DFT results

- MnP-type NiSi in Pnma, (001) surface, 8.3 Å film: DFT (PBEsol) surface energy 2.11 J/m2